Simulation summary

CuGeP2 (space group Ama2) by DFT-r2SCAN => density 4.436 g/cm³, average nearest-neighbor distance ⟨d$_{NN}$⟩ 2.262 angstrom, lattice parameter a 7.450 angstrom, b 7.586 angstrom, c lattice constant 10.50 angstrom
Au$_{2}$Ag$_{2}$Ga (space group Cmcm) by DFT-r2SCAN => density 12.67 g/cm³, average nearest-neighbor distance ⟨d$_{NN}$⟩ 2.654 angstrom, lattice parameter a 4.694 angstrom, b 13.52 angstrom, c lattice constant 5.614 angstrom, shortest interatomic distance involving Au 2.572 angstrom
Ga2Al2N3Sb (space group Cm) by DFT-r2SCAN => density 4.426 g/cm³, average nearest-neighbor distance ⟨d$_{NN}$⟩ 1.988 angstrom, lattice parameter a 12.95 angstrom, b 3.247 angstrom, c lattice constant 6.986 angstrom, interaxial angle β in the conventional cell 114.1 degrees
ZnNi$_{5}$ (space group P$\bar{6}$2m) by DFT-r2SCAN => density 9.154 g/cm³, average nearest-neighbor distance ⟨d$_{NN}$⟩ 2.465 angstrom, lattice parameter a 4.303 angstrom, c lattice constant 4.060 angstrom, shortest interatomic distance involving Ni 2.451 angstrom
Cu9InSn2 (space group P4/mmm) by DFT-PBEsol => density 9.292 g/cm³, average nearest-neighbor distance ⟨d$_{NN}$⟩ 2.683 angstrom, lattice parameter a 3.799 angstrom, c lattice constant 11.45 angstrom, mean bond length between the Cu site and its 12 nearest neighbours 2.690 angstrom
Sn3N4 (space group Pnma) by DFT-PBEsol => density 7.696 g/cm³, average nearest-neighbor distance ⟨d$_{NN}$⟩ 2.116 angstrom, lattice parameter a 10.28 angstrom, b 3.259 angstrom, c lattice constant 10.62 angstrom, avg. 1NN shell distance (Sn site) 2.291 angstrom; vs measured: Sn3N4 (γ, spinel, Fd-3m): density = 7.42 g/cm³
CuTlO$_{2}$ (space group P$\bar{4}$m2) by DFT-r2SCAN => density 8.698 g/cm³, average nearest-neighbor distance ⟨d$_{NN}$⟩ 2.074 angstrom, lattice parameter a 3.699 angstrom, c lattice constant 4.185 angstrom, mean bond length between the O site and its 4 nearest neighbours 2.137 angstrom
VSiCSn (space group Pmm2) by DFT-r2SCAN => density 4.803 g/cm³, average nearest-neighbor distance ⟨d$_{NN}$⟩ 2.214 angstrom, lattice parameter a 3.241 angstrom, b 3.416 angstrom, c lattice constant 13.10 angstrom, mean bond length between the V site and its 4 nearest neighbours 2.610 angstrom
Sn$_{4}$PbCdSe$_{6}$ (space group C2/m) by DFT-r2SCAN => density 6.463 g/cm³, average nearest-neighbor distance ⟨d$_{NN}$⟩ 2.900 angstrom, lattice parameter a 7.381 angstrom, b 12.64 angstrom, c lattice constant 7.394 angstrom, interaxial angle β in the conventional cell 109.2 degrees
Zr$_{3}$S$_{2}$Se$_{2}$Te$_{2}$ (space group P3m1) by r2SCAN+D3(BJ) => density 5.172 g/cm³, average nearest-neighbor distance ⟨d$_{NN}$⟩ 2.738 angstrom, lattice parameter a 3.707 angstrom, mean bond length between the Zr site and its 6 nearest neighbours 2.739 angstrom
InB$_{4}$Sb$_{5}$ (space group Imm2) by DFT-r2SCAN => density 6.123 g/cm³, average nearest-neighbor distance ⟨d$_{NN}$⟩ 2.340 angstrom, lattice parameter a 3.832 angstrom, b 19.65 angstrom, c lattice constant 5.525 angstrom, mean bond length between the B site and its 4 nearest neighbours 2.315 angstrom
MnCo$_{3}$ (space group P$\bar{6}$m2) by DFT-PBEsol (remark: doubtful) => density 9.510 g/cm³, average nearest-neighbor distance ⟨d$_{NN}$⟩ 2.400 angstrom, lattice parameter a 2.446 angstrom, c lattice constant 7.810 angstrom, mean bond length between the Mn site and its 12 nearest neighbours 2.418 angstrom
Sn3Ge5S8 (space group Cm), Cm order with 38% unlike pairs by DFT-PBEsol => density 4.868 g/cm³, average nearest-neighbor distance ⟨d$_{NN}$⟩ 2.609 angstrom, lattice parameter a 6.789 angstrom, b 3.861 angstrom, c lattice constant 25.48 angstrom, interaxial angle β in the conventional cell 94.58 degrees
Al$_{2}$SnS (space group I$\bar{4}$2d) by DFT-r2SCAN => density 3.438 g/cm³, average nearest-neighbor distance ⟨d$_{NN}$⟩ 2.481 angstrom, lattice parameter a 5.796 angstrom, c lattice constant 11.77 angstrom, mean bond length between the S site and its 4 nearest neighbours 2.435 angstrom
ordered Mg$_{0.25}$Hg$_{0.75}$S (space group C2/m) by DFT-HSE06 => density 7.183 g/cm³, average nearest-neighbor distance ⟨d$_{NN}$⟩ 2.483 angstrom, lattice parameter a 13.31 angstrom, b 3.911 angstrom, c lattice constant 6.788 angstrom, interaxial angle β in the conventional cell 99.38 degrees
Mg$_{3}$HfIr$_{8}$ (space group P3m1) by DFT-PBEsol => density 15.39 g/cm³, average nearest-neighbor distance ⟨d$_{NN}$⟩ 2.673 angstrom, lattice parameter a 5.159 angstrom, c lattice constant 8.378 angstrom, avg. 1NN shell distance (Ir site) 2.698 angstrom